DFT results

formula	space group	case	method	remark	result
monoclinic HfO2	P21/c	Se on O's site, on the O site with 3 Hf neighbours at a mean 2.08 Å, net spin 0 μB at charge +2 and 1 μB at charge +1	HSE06	it has rearranged away from the named sites; one charge is never the lowest (negative U); such barriers missed their lab check, and real ones can be far lower	electron capture barrier from Marcus theory (initial charge state +2) 0.16 eV
low quartz (SiO2)	-	rhenium substitutional on silicon (Re_Si), spin-polarized, total moment 1 μB at charge state 0 and 2 μB at charge state -1, not the lowest-energy structure but a metastable one at charge state -1	HSE06	such barriers missed their lab check, and real ones can be far lower	electron capture barrier from Marcus theory (initial charge state 0) 0.05 eV
ZB InP	-	iridium substitutional on indium (Ir_In), N↑ − N↓ equivalent to 0 μB at q = +2 and 1 μB at q = +1	HSE06	such barriers missed their lab check, and real ones can be far lower	electron capture barrier from Marcus theory (initial charge state +2) 1.00 eV; classical h⁺ capture barrier (CCD curve crossing, q_initial = +1) 0.03 eV; non-radiative hole-capture barrier by Marcus theory, starting from charge state +1 0.02 eV
3C-SiC	F-43m, #216	nickel substitutional on silicon (Ni_Si), N↑ − N↓ equivalent to 1 μB at q = +1 and 2 μB at q = 0	r²SCAN	such barriers missed their lab check, and real ones can be far lower	electron capture barrier from Marcus theory (initial charge state +1) 1.27 eV; non-radiative hole-capture barrier by Marcus theory, starting from charge state 0 0.04 eV
α-Al2O3	R-3c	interstitial C, net spin 0 μB at charge +4 and 1 μB at charge +3, in a metastable form at charge +4	HISS	the same atoms are lower as another defect; an unsure charge correction; other motions may carry the capture; such barriers missed their lab check, and real ones can be far lower	electron capture barrier from Marcus theory (initial charge state +4) 2.24 eV
β-Si3N4	P63/m	vacancy of N, on the N site with 3 Si neighbours at a mean 1.73 Å, net spin 0 μB at charge +3 and 1 μB at charge +2	r²SCAN	one charge is never the lowest (negative U); the carrier changes its orbital on the way; such barriers missed their lab check, and real ones can be far lower	electron capture barrier from Marcus theory (initial charge state +3) 1.18 eV; classical h⁺ capture barrier (CCD curve crossing, q_initial = +2) 0.33 eV; non-radiative hole-capture barrier by Marcus theory, starting from charge state +2 0.31 eV
diamond cubic Si	Fd-3m	Sn on Si's site next to interstitial Si, net spin 0 μB at charge +2 and 1 μB at charge +1	HISS	one charge is never the lowest (negative U); other motions may carry the capture; the carrier changes its orbital on the way; such barriers missed their lab check, and real ones can be far lower	electron capture barrier from Marcus theory (initial charge state +2) 0.06 eV
wurtzite GaN	P63mc	Sc on Ga's site next to a vacancy of N, net spin 0 μB at charge +3 and 1 μB at charge +2, in a metastable form at charge +3	HISS	the pair isn't bound at some charges; such barriers missed their lab check, and real ones can be far lower	electron capture barrier from Marcus theory (initial charge state +3) 2.35 eV; classical h⁺ capture barrier (CCD curve crossing, q_initial = +2) 0.02 eV; non-radiative hole-capture barrier by Marcus theory, starting from charge state +2 0.02 eV
ordered Hf0.5Zr0.5O2	Pc, #7	manganese substitutional on hafnium (Mn_Hf), N↑ − N↓ equivalent to 3 μB at q = 0 and 4 μB at q = -1	HSE06	such barriers missed their lab check, and real ones can be far lower	electron capture barrier from Marcus theory (initial charge state 0) 0.98 eV
zincblende GaP	-	ruthenium substitutional on gallium (Ru_Ga), N↑ − N↓ equivalent to 1 μB at q = 0 and 2 μB at q = -1	HSE06	the spin is unsure; such barriers missed their lab check, and real ones can be far lower	electron capture barrier from Marcus theory (initial charge state 0) 0.61 eV; non-radiative hole-capture barrier by Marcus theory, starting from charge state -1 1.81 eV
diamond-cubic Ge	Fd-3m	vacancy of Ge next to interstitial H, net spin 1 μB at charge 0 and 0 μB at charge -1	DD-r²SCAN	the spin is unsure; a lower electronic state was found; such barriers missed their lab check, and real ones can be far lower	electron capture barrier from Marcus theory (initial charge state 0) 0.63 eV; non-radiative hole-capture barrier by Marcus theory, starting from charge state -1 0.02 eV
β-Ga2O3	-	platinum substitutional on gallium (Pt_Ga), 6-coordinate Ga site, mean Ga–O bond length 2.00 Å, spin-only moments 0 μB (charge +1) and 1 μB (charge 0)	HSE06	from an extrapolated curve; such barriers missed their lab check, and real ones can be far lower	electron capture barrier from Marcus theory (initial charge state +1) 0.12 eV